(1 0 0) RhAsP surface (P2₁), 16.2 Å thick layer by DFT (PBEsol) → ionization energy 5.20 eV
(0 1 0) Mg₂Cd₃STe₄ surface (Cm), 9.0 Å thick layer by vdW-DF2 → ionization energy 5.84 eV
Li₃NbO₄ (lithium orthoniobate) (Pmn2₁), (1 1 0) surface, 8.5 Å thick layer by mBEEF → ionization energy 6.88 eV
Al2GeS (I-42d), (110) surface, 9.9 Å film by DFT-LDA → ionization energy 5.11 eV
BaCuSF (barium copper sulfur fluoride), (100)-cut slab, approx. thickness 8 Å, Cl instead of the outermost F by HLE17 → ionization energy 5.97 eV
(1 0 0) YScIn₂N₄ surface (I4̄m2), 7.1 Å thick layer by DFT (PBEsol) → ionization energy 3.98 eV
Th2S2SeH2 (R-3m), sheet, 2 layers by TASK → ionization energy 7.62 eV
Rb2PdN2O4Cl2 (Cmce), (100) surface, 7.6 Å film by HISS → ionization energy 6.99 eV
(1 1 0) MgCdSSe surface (Pmn2₁), 10.8 Å thick layer by DFT (PBEsol) → ionization energy 6.08 eV
Sb2SeTe2 (P2/m), sheet, 3 layers by SG4 → ionization energy 4.77 eV
Li3AcBi2 (P-3m1), (11-20) surface, 9.5 Å film by r2SCAN meta-GGA → ionization energy 3.80 eV
KNCO (R3m), (11-20) surface, 6.2 Å film by BLYP → ionization energy 5.08 eV
Cu2CrSe4 (P-42m), sheet, 2 layers by DFT-LDA → ionization energy 5.12 eV
(0 1 0) Cd₂HgTe₃ surface (Pmn2₁), 13.8 Å thick layer by HSE06 hybrid DFT → ionization energy 5.68 eV
(112̄0) KGeO₆I surface (P312), 7.6 Å thick layer by DFT (PBEsol) → ionization energy 6.68 eV
CsAlCl₄ (cesium tetrachloroaluminate) (Pnma), (1 0 0) surface, 17.5 Å thick layer by HISS → ionization energy 8.57 eV
Pb2HgS3 (C2/m), (100) surface, 18.0 Å film by r²SCAN+SOC → ionization energy 4.72 eV
(112̄0) YAlCO surface (R3̄m), 3.4 Å thick layer by r2SCAN meta-GGA → ionization energy 3.39 eV
Sn2Te5 (C2/m), (010) surface, 10.7 Å film by BEEF-vdW → ionization energy 4.76 eV
KTlCl2 (R3m), (11-20) surface, 8.7 Å film by HSE06 hybrid DFT → ionization energy 6.27 eV
BaCuAs (P213), (001) surface, 13.2 Å film by DFT-LDA → ionization energy 3.18 eV
ZnTiO₃ (zinc metatitanate) (P1̄), (0 0 1) surface, 10.0 Å thick layer by DFT (PBEsol) → ionization energy 7.42 eV
(1 0 0) Mg₂HgZn₂Te₅ surface (Imm2), 4.4 Å thick layer by r2SCAN meta-GGA → ionization energy 5.72 eV
(112̄0) InAl₃PAs₃ surface (P3m1), 6.1 Å thick layer by HISS → ionization energy 6.09 eV